Calculated properties

According to DFT-LDA, the (11-20) Ba2MgAu6Si surface (R-3m) (10.1-Å-thick slab) (remark: doubtful) has a density of states within about 0.2 eV of the Fermi level of 0.405 states/eV per atom. At the DFT (PBEsol) level, the (11-20) surface of CaScB4 (P6/mmm) (6.3 Å film) shows a density of states within about 0.2 eV of the Fermi level of 0.286 states/eV per atom. According to HSE12s, the (100) surface of YB2C (Pbam) (13.4 Å film) has a density of states within about 0.2 eV of the Fermi level of 0.155 states/eV per atom. At the r2SCAN+D3(BJ) level, TiWCu (P4/nmm) shows a density of states within about 0.2 eV of the Fermi level of 0.473 states/eV per atom. According to rev-vdW-DF2, the (101) Pd4Ag3 surface (I4/mmm) (8.3-Å-thick slab) has a density of states within about 0.2 eV of the Fermi level of 0.939 states/eV per atom. At the HSE06 hybrid DFT level, Sr2RhGa (R3m) shows a density of states within about 0.2 eV of the Fermi level of 0.581 states/eV per atom. According to HSE06 hybrid DFT, the (11-20) ScHf2Zr4 surface (R-3m) (7.9-Å-thick slab) has a density of states within about 0.2 eV of the Fermi level of 0.599 states/eV per atom. At the r2SCAN meta-GGA level, the (100) Ta5Mo surface (C2/m) (19.6-Å-thick slab) shows a density of states within about 0.2 eV of the Fermi level of 0.906 states/eV per atom. At the DFT-LDA level, W5RuPt4 (P4/mmm) shows a density of states within about 0.2 eV of the Fermi level of 0.621 states/eV per atom. At the OFR2 level, HfAuCuZn (F-43m) shows a density of states within about 0.2 eV of the Fermi level of 0.362 states/eV per atom and a mean Fermi velocity of 6.031 10⁵ m/s. At the HSE06 hybrid DFT level, the (110) Sc2ZrPd3 surface (P4/mmm) (6.8-Å-thick slab) shows a density of states within about 0.2 eV of the Fermi level of 0.473 states/eV per atom. According to r2SCAN+D3(BJ)-ATM, the (110) Mg4Ag5Sn surface (P4/mmm) (7.2-Å-thick slab) has a density of states within about 0.2 eV of the Fermi level of 0.383 states/eV per atom. At the HISS level, Nb3Pd2 (I4/mmm) shows a density of states within about 0.2 eV of the Fermi level of 0.608 states/eV per atom. According to r2SCAN meta-GGA, the (11-20) Ru2IrCo4 surface (R3m) (3.9-Å-thick slab) has a density of states within about 0.2 eV of the Fermi level of 1.032 states/eV per atom, a spin polarisation near the Fermi level of -37.98 % and a largest spin moment on one atom of 2.169 μB. At the AM05 level, the (010) Mg2La3Pt2AuIn surface (Amm2) (19.7-Å-thick slab) shows a density of states within about 0.2 eV of the Fermi level of 0.769 states/eV per atom. At the r2SCAN meta-GGA level, the (100) surface of BaAuZn2Si (I4mm) (8.8 Å film) shows a density of states within about 0.2 eV of the Fermi level of 0.438 states/eV per atom.